{"formula": "a-SiO2 slab with 4.1 surface OH per nm²", "case": "reaction O-H* + MoO2Cl2 → O-MoO2Cl* + HCl at a full inhibitor layer of 1,2,4-triazole (bound by triazole + OH* → C2H2N3* + H2O; 3.4 per nm²), less one molecule per cell,, supercell area of 1.45 nm²", "xc": "r²SCAN+rVV10", "remark": "one patch of a glass that a learned potential made; the slab has a lower form", "transition-state Bader charge of the reacting O atom [e]": -1.44, "transition-state Bader charge of the reacting H atom [e]": 0.54, "transition-state Bader charge of the reacting Mo atom [e]": 2.59, "transition-state Bader charge of the reacting Cl atom [e]": -0.62}
{"formula": "amorphous HfO2 surface with OH at an areal density of 6.7 nm⁻²", "case": "Cl atom (no bond to the surface; accepting 4 H bonds from O) of reacted Si2Cl6 (split into Cl5Si2 (on O) and Cl (with no bond to the surface)), θ = 0.84 nm⁻²", "xc": "HSE06 ΔSCF on r²SCAN+rVV10 geometries", "remark": "its lab check passed, but had no case like this; one small patch, and a learned potential made the glass; other products may be lower", "chlorine 2p3/2 ionisation energy referred to the adsorbate-free surface's vacuum level after calibration against a single measured line [eV]": 201.94}